DFT results

| Formula | Space group | Functional | Result |
|---|---|---|---|
| Li2Sr6Cr2ON8 | P-1 | DFT (r2SCAN) | 24 component of the elastic stiffness tensor in Voigt notation 3.3 GPa; 25 component of the elastic stiffness tensor in Voigt notation -1.2 GPa; 26 component of the elastic stiffness tensor in Voigt notation -2.8 GPa; 34 component of the elastic stiffness tensor in Voigt notation 2.4 GPa; 35 component of the elastic stiffness tensor in Voigt notation -4.6 GPa; 36 component of the elastic stiffness tensor in Voigt notation 2.4 GPa |
| ZnScMo3O8 | Cc | r2SCAN+U | electric field gradient Vzz at Zn -0.75 ×10²¹ V/m²; asymmetry parameter η of the Zn EFG tensor 0.81; absolute value of eQV_zz/h at the zinc nucleus 2.21 MHz; highest pure quadrupole resonance frequency of zinc 0.603 MHz; electric field gradient Vzz at Sc -1.26 ×10²¹ V/m²; asymmetry parameter η of the Sc EFG tensor 0.94 |